Calculated properties

compound, space group, case, functional, remark, result
NiTe, R3̄m, r2SCAN-optimized geometry, r²SCAN + SOC + Boltzmann transport with a constant relaxation time, "the same calculation in r2SCAN missed its lab check on Hall coefficients for a constant mean free path; without dispersion, so weakly bound layers or chains may lie too far apart", ordinary weak-field Hall coefficient at 295 K (negative if electron-like) (field along a) 1.60 ×10⁻¹⁰ m³/C; ordinary weak-field Hall coefficient at 295 K (negative if electron-like) (field along c) 2.92 ×10⁻¹⁰ m³/C; ordinary weak-field Hall coefficient at 295 K (negative if electron-like) (averaged over directions) 2.04 ×10⁻¹⁰ m³/C
gaseous CuCp(SMe2), -, name: (cyclopentadienyl)(dimethyl sulfide)copper, binary-encounter-Bethe (BEB) theory on Hartree-Fock orbitals with an ωB97M-V threshold, not checked against measurements; its ionization threshold is unsure; Hartree-Fock's electronic state may differ from DFT's, total electron-impact ionization cross section at 50 eV 20.5 Å²; total electron-impact ionization cross section at 70 eV 22.2 Å²; total electron-impact ionization cross section at 100 eV 22.1 Å²; total electron-impact ionization cross section at 200 eV 18.4 Å²; total electron-impact ionization cross section at 500 eV 11.4 Å²; total electron-impact ionization cross section at 1000 eV 7.09 Å²
HfClBr₃⁻(g) → HfClBr₂⁻(g) + Br(g), -, -, ωB97M-V//ωB97X-D3(BJ), not checked against measurements, dissociation energy at 0 K 4.40 eV
"SiH₃Cl/α-Al₂O₃(0001) adsorption system, bare surface", -, "coverage 0.73 per nm², reacted: split into SiH3 (on O) and Cl (on Al), 1 Si-Cl bond opened", RPBE-D3//r²SCAN+rVV10, not checked against measurements; other products may be lower, reactive adsorption energy from the gas (negative if exothermic) -1.83 eV
loss of one I from SiI₃OC(CH₃)(CHC(CH₃)(O))* to form SiI₂OC(CH₃)(CHC(CH₃)(O))* and I* on Si-terminated NiSi₂(111), -, -, optB88-vdW//rev-vdW-DF2, the same calculation in rev-vdW-DF2 missed its lab check, energy of the transition state relative to the gas-phase reactant -1.71 eV
isolated H⁰–He⁰ atom pair, -, "pair potential normalized to the Coulomb repulsion of the bare nuclei, lowest electronic state obtained", scalar-relativistic r²SCAN, not checked against measurements, screening function (0.6 Å apart) 0.128; screening function (0.7 Å apart) 0.107; screening function (0.8 Å apart) 0.0909; screening function (0.9 Å apart) 0.0763; screening function (1 Å apart) 0.0633; screening function (1.1 Å apart) 0.0520
interface between Si₄O₅N₂ and Si(001), -, "Si dangling bond (backed by three Si, a centre of the Pb family) with added OH near the interface, 0.9 angstroms inside the silicon from interface 1", r²SCAN, one site in one model; shallow levels aren't counted; a lower structure may be missing, stable charge across the gap of Si 0.00 e
"bare α-quartz SiO2(0001), closed by siloxane bridges", -, "etch step (*O)4Si + HF(g) → (*O)3SiF + *OH (HF breaking the Si-O back bond), 1.44 nm² cell", HSE06-D3(BJ)//r²SCAN+rVV10, r2SCAN+rVV10 missed its lab check on barriers; a higher saddle may lie on the way, activation barrier (from the adsorbed state) 1.92 eV; transition-state energy (relative to the separated reactants) 1.69 eV; reverse barrier (from an intermediate) 0.56 eV
bond scission of adsorbed CH₃OH that gives CH₃O* and H* on molybdenum (110), -, -, harmonic transition-state theory on rev-vdW-DF2, this method missed its lab check on barriers, "log10 of the forward rate constant in s⁻¹ (200 °C) 11.6; log10 of the forward rate constant in s⁻¹ (300 °C) 11.7; log10 of the forward rate constant in s⁻¹ (400 °C) 11.9; log10 of the backward rate constant in s⁻¹ (300 °C, per site at unit coverages) -2.0; log10 of the reaction probability per collision from the gas (300 °C) 0.0"
AlMe2Cl adsorbed on bare RuO2(110), -, "coverage 0.85 per nm², intact", rev-vdW-DF2, "the same calculation in r2SCAN+rVV10 missed its lab check; partly dissociated, with a bond stretched by over 18%; at best metastable, as a reacted form is lower in r2SCAN+rVV10", adsorption energy (against half a free [AlMe2Cl]2 molecule) -2.11 eV
gas-phase dissociation InMe2(CH2Ph)⁻ → InMe2⁻ + CH2Ph, -, -, ωB97M-V//ωB97X-D3(BJ), not checked against measurements, dissociation energy at 0 K 1.60 eV
single I_Si defect 5.3 Å beneath the Si-terminated ZrSi₂(021) surface, -, axes c < a < b, rev-vdW-DF2, -, height of I above the clean surface's top atoms -5.20 Å; displacement of I from the lattice site 0.10 Å; distance from I to the nearest Zr 2.85 Å; distance from I to the nearest Si 2.87 Å; Bader charge of I -0.53 e; largest displacement of a host atom 0.36 Å
the 180° domain wall on (10-10) in wurtzite GaP, -, "the zigzag inversion boundary IDB*, at -3% biaxial strain across the polar axis", r²SCAN+rVV10, -, mean bond length of Ga (inside a domain) 2.318 Å; mean bond length of Ga (at the wall) 2.307 Å; mean bond length of Ga (at the moving wall's transition state) 2.289 Å
bond scission of adsorbed CHCHCCH that gives CHCHCC* and H* on ruthenium (101̄5), -, -, harmonic transition-state theory on optB88-vdW//rev-vdW-DF2, the same calculation in rev-vdW-DF2 missed its lab check on barriers, "log10 of the forward rate constant in s⁻¹ (200 °C) 8.5; log10 of the forward rate constant in s⁻¹ (300 °C) 9.4; log10 of the forward rate constant in s⁻¹ (400 °C) 10.0; log10 of the backward rate constant in s⁻¹ (300 °C, per site at unit coverages) 6.1"
Pd₅GaP, P4/mmm, r2SCAN-optimized geometry, r²SCAN + Boltzmann transport with a constant mean free path, "this method missed its lab check; the lattice has imaginary phonons at 295 K in one or more functionals; the mean Hall coefficient's sign depends on the scattering that is assumed; the bands' parts of the mean Hall coefficient nearly cancel, so unequal scattering could change even its sign", ordinary weak-field Hall coefficient at 295 K (negative if electron-like) (field along a) -3.36 ×10⁻¹⁰ m³/C; ordinary weak-field Hall coefficient at 295 K (negative if electron-like) (field along c) -1.39 ×10⁻¹⁰ m³/C; ordinary weak-field Hall coefficient at 295 K (negative if electron-like) (averaged over directions) -2.70 ×10⁻¹⁰ m³/C
"O vacancy near the SiO₂/Si₀.₇₅Ge₀.₂₅(001) interface, Si₀.₇₅Ge₀.₂₅ coherently strained to Si", -, "5.7 Å into the amorphous SiO2 from interface 1, total charge 0, reaction: Si-Si + H2O → Si-OH + H-Si", HSE, one path at one site in one model; not checked against measurements, forward barrier 1.35 eV; reverse barrier 3.11 eV; reaction energy (final less initial state) -1.77 eV